Calculated properties

second transition state in the aqueous cleavage of the Si-H bond of SiH2(CH3)-H (a cluster model of hydrogen-rich SiC or SiCO) by HF2⁻, 3 further explicit waters, etchant at 1 mol/L, associative path; at this point: Si-H breaks and H transfer; ωB97M-V/SMD//B3LYP-D4; Wiberg bond index of the Si–H bond to the leaving group 0.40; IAO charge on the central Si atom 1.07 e; q_IAO(leaving H) -0.28 e
second intermediate in the aqueous cleavage of the Si-H bond of Si(SiH3)F2-H (a cluster model of silicon) by HF2⁻ with NH4⁺, 3 further explicit waters, etchant at 1 mol/L, its parts already together, associative path; at this point: adduct; ωB97M-V/SMD//B3LYP-D4; Wiberg bond index of the Si–H bond to the leaving group 0.78; IAO charge on the central Si atom 1.39 e; q_IAO(leaving H) -0.29 e